Computed values

According to ωB97M-V/C-PCM//B3LYP-D4, H2O2-mediated cleavage of the Sn–N bond in aqueous solution (O–O bond preserved, oxidised tin nitride surface modelled as a Sn(OH)3-NHSn(OH)3 cluster) (extra explicit waters: 3, etchant: 1 M, path: new group binds to the metal first) (remark: this method missed its lab check; a lower path may exist; the metal has fewer neighbors than in many solids, so may react far more easily than its film; the metal may hold too few waters; ωB97M-V's barriers on metals are below measured ones; forms with a further bridge, which can be much lower, were left out) has a ΔG‡ at 25 °C (maximum rise in G from the reactants or any prior minimum) of 100.1 kJ mol⁻¹ and a per-bond log10 TST rate (rate in s⁻¹) for 1 M etchant at T = 25 °C of -4.7. At the transition-state theory on HSE06-D3(BJ)//r2SCAN+rVV10 level, the reaction O-H* + Ru(dmpd)2 → O-Ru(dmpd)* + Hdmpd (Ru(dmpd)2 = bis(2,4-dimethylpentadienyl)ruthenium) at a full inhibitor layer of acetic acid (bound by AcOH + OH* → C2H3O2* + H2O; 3.4 per nm²), less one molecule per cell, on amorphous SiO2 surface with an OH density of 4.1 nm⁻² (A = 1.45 nm², P = 10 Pa) (remark: not checked against measurements; a lower path may exist; a spectator ligand has slipped on or left its metal; an unconfirmed saddle; one patch of a glass that a learned potential made; the separated products may be too high; the slab has a lower form; with estimated vibrations) shows a log10 of the net rate per site in s⁻¹ at 150 °C, ignoring competing reactions of -19.0, a log10 of the net rate per site in s⁻¹ at 250 °C, ignoring competing reactions of -15.6 and a log10 of the net rate per site in s⁻¹ at 350 °C, ignoring competing reactions of -13.4. At the ωB97M-V//PBE0-D3(BJ) level, the gas-phase reaction AlH(CH3)Cl → AlH(CH3) + Cl (remark: not checked against measurements) shows a reaction enthalpy Δ_rH at T = 298 K of 516.7 kJ mol⁻¹. According to rev-vdW-DF2, tin incorporated at one Al lattice site 2.8 Å beneath the RuAl(100) surface (Al-terminated) has a Sn z-coordinate relative to the top atoms of the clean slab (positive towards vacuum) of -2.78 Å, a Sn displacement from the ideal lattice site of 0.04 Å, a closest tin–ruthenium contact distance of 2.63 Å, a closest tin–aluminum contact distance of 2.91 Å, a Bader charge on Sn of 0.53 e and a greatest distance moved by a host atom of 0.13 Å. At the r2SCAN level, aluminum at the (001) twist boundary (Σ5) of fcc rhodium (dopant on Rh site, 2.77 dopant atoms/nm²) shows a nearest-neighbor Al-Rh distance (shortest) of 2.45 Å, an Al solute Bader net charge of 2.08 e and a GB expansion along the plane normal, referenced to the clean GB of -0.02 Å. According to DD-PBE0 on HSE06 geometries, a Co interstitial defect (Co_i) in GaN (charge +1, spin 1, about C3v symmetry, nucleus: Ga with 4 N at 1.94 to 1.97 Å, 3.98 Å from the atom with the most spin, mean of 3 alike) has a ⁶⁹Ga quadrupole coupling constant of 8.14 MHz and a spin density integrated over the atom's Voronoi cell of 0.005 electrons. According to ωB97X-D3(BJ), gaseous Ru(allyl)2(cod)⁺ (doublet, cation of: bis(allyl)(1,5-cyclooctadiene)ruthenium) has a Hirshfeld atomic charge of Ru of 0.46 e, a least positive Hirshfeld charge on one allyl ligand of 0.09 e, a most positive Hirshfeld charge on one allyl ligand of 0.10 e, a Hirshfeld charge on the 1,5-cyclooctadiene ligand of 0.36 e, a Hirshfeld spin population ρ_spin(Ru) of 0.65 and a lowest Hirshfeld spin population on one allyl ligand of 0.07. According to ωB97M-V//ωB97X-D3(BJ), the gas-phase oxidative addition RhH(CO)3 + HI → RhH2I(CO)3 (remark: this method missed its lab check on activation energies; part of the path wasn't followed, so the barrier may be higher) has an enthalpy of activation at 298 K measured from the separated reactants along the singlet path of -12.5 kJ mol⁻¹. At the rev-vdW-DF2 level, an ordered monolayer of the carboxylic acid C13H10O2 (R-COOH → RCOO* + ½ H2, R = biphenyl-4-yl) on bare W(110) (3.54 molecules per nm², 1 per cell) (remark: not checked against measurements; a carboxylate has bent over, and binds through its carbon too) shows a reaction energy per molecule relative to the uncoated surface and gas-phase molecules (negative = favorable) of -2.76 eV and a grafting energy per unit area from the vapour onto the ungrafted surface (negative = favourable) of -9.8 eV/nm². At the optB88-vdW//rev-vdW-DF2 level, the (110) orthorhombic RhSi surface (#62) (outer planes as cut: Si/Rh2/Si/Si at depths of 0.0/0.5/1.0/1.4 Å, axes: 5.6 × 3.1 × 6.4 Å) (remark: not checked against measurements) shows an E_vac − E_F of 4.8 eV. At the r2SCAN-D4//ωB97X-D3(BJ) level, the gas-phase dissociative electron attachment e⁻ + MoCp2(OMe)2 → MoCp2(OMe)⁻ + OCH3 (remark: not checked against measurements) shows a 0 K thermochemical threshold energy of 1.58 eV. At the one-shot HSE06 on r2SCAN+rVV10 orbitals and geometries level, an isolated slab with 8 metal-atom layers built from bulk ferroelectric Pca21 HfO2 in the (110) orientation (polar along c, peroxide formed by adding 1 O to each face of the 36 Å² cell) (remark: not checked against measurements) shows a surface energy σ (mean of both faces, relative to the crystal and free O2 at 0 K) of 1.7 J/m^2, an excess energy over the bulk monoclinic (P21/c) polymorph and free O2 molecules at 0 K of 564.7 meV per cation, a relative energy of the parent bulk polymorph, referenced to bulk monoclinic P21/c of 71.9 meV per cation, a ΔE_rxn for bare film + O2 → surface peroxide, per O added (negative if exothermic) of 0.135 eV and a shift in bulk-based ionization potential from the bare-slab value (averaged over both surfaces) of 1.41 eV. At the binary-encounter-Bethe (BEB) theory on Hartree-Fock orbitals with an ωB97M-V threshold level, gaseous Si(NHtBu)2 (name: bis(tert-butylamido)silicon) (remark: not checked against measurements) shows a peak electron-impact TICS of 28.7 Å² and an energy of the electron-impact ionisation cross-section maximum of 74 eV. According to PBEsol ΔSCF on r2SCAN+rVV10 geometries, a surface O atom (bonded to 2 H and Zn; donating 2 H bonds to O; level with the surface's top heavy atom; one of 4 alike) of hydroxylated wurtzite ZnO(10-10), with 3.0 terminal OH, 3.0 bridging OH and 3.0 H2O per nm² has an O 1s core ionization energy (vacuum-level reference, calibrated using one measured peak) of 537.17 eV and an O 1s CLS relative to the substrate component of 2.12 eV. At the RPBE level, a contact between Al-terminated and Al2-terminated (110) faces of theta-phase CuAl2 with 11.5 nitrogen atoms per square nanometer in between (layers listed bottom to top, close-packed directions aligned) (remark: the same calculation in r2SCAN missed its lab check; an idealized interface; the parted faces rebuild) shows a lowest work of separation over all cuts of 0.86 J/m^2. At the PBEsol ΔSCF on r2SCAN+rVV10 geometries level, an F atom (bonded to Si of the surface) of reacted CF2 (split into CF (on Ni and Si) and F (on Si)) on bare NiSi(010), in the setting Pnma, whose b is the shortest axis (coverage 0.89 per nm²) (remark: not checked against measurements; the thin slab distorts; the surface is metastable, as it has a lower form; other products may be lower) shows a chemical shift of the fluorine 1s binding energy relative to fluorine bonded to carbon in CF2 vapour, corrected by adding the work function of the adsorbate-free surface of -5.82 eV. At the r2SCAN level, an In atom (neighbours O at 2.09, 2.10, 2.13, 2.15 and 2.32 Å; nearest metal Zn at 2.90 Å; 4.39 Å from the defect) at interstitial H (charge 0; as H on metal; nearest metals Zn at 1.7 Å, Zn at 2.2 Å, Zn at 2.6 Å, In at 2.6 Å and Zn at 2.6 Å) in amorphous indium-zinc oxide (1:5 In:Zn) (remark: a learned potential made the glass; this form is never the stable one in HSE06) shows a s-projected atomic spin population (PAW sphere) of 0.002 electrons, a p-orbital spin population in the atom's PAW sphere of 0.003 electrons and a d-orbital spin population in the atom's PAW sphere of 0.001 electrons. According to HSE06, a Li interstitial defect (Li_i) in monoclinic InGaZnO4 (#10) (cation-ordered cell, lowest-energy image of the migration path) (remark: a rival form or path lies close; not checked against measurements) has a lowest principal value of the force dipole tensor at defect charge q = +1, Fermi level at the top of the valence band (positive when it dilates the crystal) of 2.2 eV, a median eigenvalue of P_ij for q = +1 and E_F = E_v (positive = lattice expansion) of 4.3 eV and a maximum principal elastic dipole, charge +1, E_F − E_VBM = 0 (positive for expansion) of 9.6 eV. According to r2SCAN, interstitial H in amorphous In-Ga-O with an In/Ga atomic ratio of 2/1 (O-In1Ga3 sites, averaged) (remark: a learned potential made the glass; not checked against measurements) has an energy relative to the mean O site, charge state +1 of 0.44 eV. According to r2SCAN, an In atom (neighbours O at 2.08, 2.10, 2.17, 2.17 and 2.18 Å; nearest metal In at 3.10 Å; 4.93 Å from the defect) at an O vacancy (charge +1; the missing O was bonded to 3 In and 1 Ga; nearest metals Ga at 1.8 Å, In at 2.3 Å, In at 2.6 Å, In at 2.7 Å and In at 3.7 Å) in amorphous In-Ga-Zn oxide (In:Ga:Zn = 3:2:1) (remark: not checked against measurements; a learned potential made the glass; this method's Ga and In couplings were 30 to 70% too small in two measured radicals; the isotropic part lacks core polarization; this form is never the stable one in HSE06) has a ¹¹⁵In isotropic hyperfine coupling constant of 92.6 MHz, a ¹¹⁵In hyperfine coupling tensor principal component (smallest in magnitude) of 91.3 MHz, a principal hyperfine parameter A_ii of ¹¹⁵In (second largest in magnitude) of 91.5 MHz and a largest-magnitude eigenvalue of the In-115 hyperfine matrix of 95.0 MHz. At the DD-RSH-CAM level, an Ir-on-Si substitution (Ir_Si) in tetragonal ordered Ge0.25Si0.75 (#115) (at the 1c lattice site of an ordered alloy, surrounded by 4 silicon atoms averaging 2.36 Å from the site) (remark: this method missed its lab check) shows a highest stable charge state of 1 e and a lowest value of q among the stable charge states of -1 e. At the r2SCAN level, nickel at the (11-21)[1-100] symmetric tilt grain boundary in hcp ruthenium (Γ = 1/0.84 atoms/nm²) (remark: this method missed its lab check) shows a minimum segregation energy over all sites, relative to a substitutional site in bulk Ru (negative if bound) of -0.41 eV. According to scalar-relativistic MP2, an isolated neutral Kr–Pb atom pair (lowest state found, referenced to the free atoms) (remark: not checked against measurements; lacks spin-orbit coupling, which matters here) has an E_int at R = 3 Å of 0.004 eV and an E_int at R = 3.25 Å of -0.071 eV. At the HSE06 level, a Si–vacancy defect pair (Si_N–V_N) in β-Si3N4 (charge -1, spin 1/2, on the N site with 3 Si at a mean 1.74 Å and the N site with 3 Si at a mean 1.74 Å, about C1 symmetry, nucleus: N with 3 Si at 1.72 to 1.77 Å, 1.77 Å from the atom with the most spin) (remark: this charge is never the stable one) shows a ¹⁴N isotropic hyperfine coupling constant of 18.1 MHz, a ¹⁴N anisotropic hyperfine constant b (A∥ = a + 2b) of 3.24 MHz, a ¹⁴N quadrupole coupling constant e²qQ/h of -2.19 MHz, a quadrupolar asymmetry parameter η_Q of 0.09, a spin density integrated over the atom's Voronoi cell of 0.067 electrons and a s-projected spin magnetization within the atom's PAW sphere of 0.006 electrons. At the a collision-limit estimate on PBE0-D3(BJ) with Lindemann falloff level, the gas-phase reaction SiBr4 → SiBr3 + Br (remark: not checked against measurements) shows a log₁₀ k_ub (s⁻¹), upper bound at T = 300 °C and p(N2) = 100 Pa of -16.0. At the HSE06 level, a Fe-on-La substitution (Fe_La) in A-type La2O3 (most stable geometry for each charge state) (remark: the supercell may bias an open shell's anisotropy; not checked against measurements) shows a thermodynamic transition level ε(+1/0) relative to the valence band maximum at a hydrostatic volumetric strain of -1.5% of 0.673 eV, a thermodynamic transition level ε(+1/0) relative to the valence band maximum at a hydrostatic volumetric strain of +1.5% of 0.691 eV, a defect level E(+1/0) − E_v, (001) biaxial strain of +2% of 0.664 eV, a defect level E(+1/0) − E_v in the most stable orientation, uniaxially stressed along [100] to -1% strain of 0.658 eV and a defect level E(+1/0) − E_v in the most stable orientation, uniaxially stressed along [100] to +1% strain of 0.703 eV. According to scalar-relativistic ωB97M-V, an isolated pair of neutral P and Mn atoms (lowest electronic state found, head-on collision, by centre-of-mass energy) (remark: not checked against measurements) has a r_min at 1 eV of 1.704 Å, a r_min at 3 eV of 1.581 Å, a r_min at 10 eV of 1.384 Å, a r_min at 30 eV of 1.157 Å, a r_min at 100 eV of 0.899 Å and a r_min at 300 eV of 0.684 Å. According to PBE0-D3(BJ), the gas-phase reaction SnF2Cl2 → SnF2Cl + Cl has a length of the Sn-Cl bond to the dissociating ligand before dissociation of 2.273 Å, a total Wiberg-Mayer bond order to the dissociating ligand of 0.90, a relaxed bond force constant k_relaxed for the bond that dissociates of 268 N/m, a sum of Bader atomic charges over the leaving ligand in the reactant of -0.50 e and an electronic dissociation energy to unrelaxed fragments of 353 kJ mol⁻¹. According to r2SCAN+rVV10//rev-vdW-DF2, atomic P adsorbed on Al-terminated γ-TiAl(110) (remark: the same calculation in rev-vdW-DF2 missed its lab check; the slab's lower magnetic state isn't used) has a formation energy referenced to gas-phase PH3 and H2 of -1.53 eV. At the PBEsol + Landauer transport level, CsCl-type IrAl(110) with 7.9 C/nm² at its interface with another CsCl-type IrAl(110) (layers listed bottom to top, close-packed directions aligned) (remark: the same calculation in r2SCAN missed its lab check on sharp joins of pure metals; an idealized interface; a lower structure may exist) shows a resistance-area product of 5.34 fΩ m², a mean electron reflection probability of 63.2 % and a Landauer conductance per unit cross-sectional area of 0.1184 ×10¹⁵ S/m². According to LC-ωPBE-D3(BJ)/SMD//B3LYP-D4, the aqueous cleavage of the Si-N bond of Si(NH2)2F-NHSiH3 (a cluster model of silicon nitride) by water (helped by H2PO4⁻) (3 further explicit waters, etchant at 1 mol/L, associative path) (remark: this method missed its lab check; ωB97M-V's Si-N barriers are far below those from measured etch rates) has a ΔG‡ at 25 °C (maximum rise in G from the reactants or any prior minimum) of 37.6 kJ mol⁻¹ and a per-bond log10 TST rate (rate in s⁻¹) for 1 M etchant at T = 25 °C of 6.2. At the ωB97X-D3(BJ) level, an intermediate of the gas-phase ligand exchange RuCl4 + BH3 → RuHCl3 + BH2Cl (singlet, with both the old and the new bonds) shows a distance between the Ru and Cl atoms whose bond is broken in the reaction of 2.64 Å, a Ru–Cl Mayer BO (bond cleaved in the reaction) of 0.29, a distance between the B and H atoms whose bond is broken in the reaction of 1.40 Å, a B–H Mayer BO (bond cleaved in the reaction) of 0.49, a Ru–H separation for the bond created by the reaction of 1.67 Å and a Mayer bond index of the Ru-H bond that the reaction creates of 0.42.